Task: estimate the rVV10 result for Th2SeS5 (Pm) (remark: doubtful).
Answer: mean electron mass 0.52 electron masses

Q: What does PET-MAD-S 1.6 (machine-learned potential) give for a neutral Te vacancy (next to 3 W) in tungsten molybdenum telluride (WMoTe4) (P-6m2) (pure-element reservoirs, 24-atom supercell) (remark: doubtful: it includes the strain energy of another functional's geometry)?
A: The defect formation energy is 2.69 eV.

Task: estimate the PBE result for the (001) face of nickel (21.1 Å thick film).
Answer: work function 4.92 eV
Experimentally, it has a work function of 5.22 eV ((001) face).

Q: What does HSE06 give for the (010) surface of Pb3Se2Te (P21/m) (4.4 Å film) (remark: doubtful)?
A: The calculated smallest direct gap is 2.030 eV.

Q: What does PBEsol give for Mg3SiGe2N6 (P31m)?
A: The density is 3.946 g/cm³, the mean distance to the nearest neighbour is 1.821 Å, the lattice constant a is 5.486 Å, the lattice constant c is 5.332 Å and the mean distance from Si to its nearest neighbour is 1.649 Å.

Task: estimate the r2SCAN+D3(BJ)-ATM result for a neutral Sc-on-Al antisite defect (site 1 of 3) in scandium aluminum oxide (ScAl3O6) (R3) (pure-element reservoirs, 40-atom supercell).
Answer: defect formation energy -0.46 eV

Task: estimate the r²SCAN result for the (10-10) face of 4H-germanium (H-terminated 6.9 Å slab).
Answer: electron affinity 3.38 eV

Q: What does PBE give for Nb2AsP (Imm2)?
A: The energy of formation is -0.85 eV per atom.

Task: estimate the PBEsol result for HfTi3Si4 (Pmmm).
Answer: volume 14.8 Å³ per atom

Task: estimate the r²SCAN result for a neutral Hf vacancy (next to 3 C and 3 N) in Hf4CN3 (R-3m) (32-atom cell).
Answer: mean outward shift of the defect site's first shell of neighbours 0.097 Å and largest shift of a host atom 0.124 Å

Task: estimate the PET-OMat-S (machine-learned potential) result for GaAlPSb (R3m).
Answer: bulk modulus 56 GPa

Q: What does PBE give for scandium orthoniobate (C2/c)?
A: The mean electron mass is 1.50 electron masses.

Q: What does r²SCAN give for a Br dopant on a S site in pyrite-type CdS2 (1/16 substitution)?
A: The largest spin moment on one atom is 0.452 μB.

Q: What does PBEsol+D3(BJ) give for a neutral P vacancy in B3PSb2 (P3m1) (under +1% of biaxial strain in the (0001) plane ({111} on the underlying cubic axes), 54-atom cell) (remark: doubtful: the moment doesn't fit the electron count, so bands are partly filled on this k-mesh)?
A: The net spin moment of the cell is 0.778 μB and the largest spin moment on one atom is 0.090 μB.

Task: estimate the PBEsol result for a C dopant on a N site (site 4 of 5) in tantalum chromium vanadium nitride (Ta2CrV2N5) (P3m1) (20% C substitution).
Answer: lattice constant a 2.830 Å, lattice constant c 13.53 Å, mean distance from the doped site to its 6 nearest neighbours 2.133 Å and change in volume per atom 1.218 %

Task: estimate the PBEsol result for substitutional B in a sheet of carbon (in-plane biaxial strain ε = +3.2%, substitution fraction 1/32) (remark: doubtful).
Answer: net spin moment of the cell 0.500 μB and largest spin moment on one atom 0.016 μB